{"formula": "Ni2Si", "sg": "No. 62", "case": "Cl interstitial defect", "xc": "r2SCAN", "relaxation volume (192-site supercell) [Å³]": 24.1, "distance from the defect atom to the nearest Ni atom [Å]": 2.15, "Bader charge of the Cl defect atom [e]": -0.96}